{"compound": "Hf-Pd compound Hf2Pd", "space_group": "I4/mmm, tetragonal", "method": "PBE", "near-Fermi-level density of states (DOS, window half-width ≈ 0.2 eV) [states/eV per atom]": 0.604, "mean magnitude of the group velocity on the Fermi surface [10⁵ m/s]": 4.757}
{"compound": "yttrium bromide (YBr)", "space_group": "P-3m1, trigonal", "system": "isolated sheet, 1 ML", "method": "rVV10", "near-Fermi-level density of states (DOS, window half-width ≈ 0.2 eV) [states/eV per atom]": 1.365}
{"compound": "barium nitride (Ba2N)", "space_group": "R-3m, rhombohedral", "method": "optB86b-vdW", "near-Fermi-level density of states (DOS, window half-width ≈ 0.2 eV) [states/eV per atom]": 0.645, "mean magnitude of the group velocity on the Fermi surface [10⁵ m/s]": 2.770}
{"compound": "(010)-oriented CGeSi4 surface", "space_group": "Imm2, orthorhombic", "system": "7.3 Å thick film", "method": "r2SCAN", "near-Fermi-level density of states (DOS, window half-width ≈ 0.2 eV) [states/eV per atom]": 0.175}